First-principles data

At the HSE06+D3(BJ) level, a two-dimensional (2D) nanosheet of Br2ClY (space group C2/m) (2-layer slab) shows an ionization energy of 8.35 eV.
According to LDA, the (0 0 1) surface of ordered LiTe0.5S1.5 (space group P2_1/c) (thickness t = 7.7 Å) has an ionization energy of 5.60 eV.
At the PBEsol level, a (001)-oriented film of RbAgS3 (rubidium silver sulfide) (thickness t ≈ 10 Å (ordered-cell indices), Te substitution at the outermost S sites) shows an ionization energy of 4.77 eV.
At the WC level, the (0 0 1) surface of BeP2 (beryllium phosphide) (space group C2/c) (thickness t = 7.5 Å) shows an ionization energy of 4.38 eV.
At the r2SCAN level, a (001)-oriented film of NbGaF6 (niobium gallium fluoride) (thickness t ≈ 13 Å (ordered-cell indices), Br substitution at the outermost F sites) shows an ionization energy of 7.47 eV.
At the vdW-DF-C09 level, the (11-20) surface of LiBaAlF6 (lithium barium aluminum fluoride) (space group P312) (thickness t = 5.1 Å) shows an ionization energy of 7.87 eV.
At the r2SCAN level, the (11-20) surface of CaAuAs (calcium gold arsenide) (space group P6_3mc) (thickness t = 6.6 Å) shows an ionization energy of 4.57 eV.
According to optB88-vdW, the (010) surface of Sr2Ag2ZrS5 (space group C2/m) (7.7 Å film) has an ionization energy of 5.72 eV.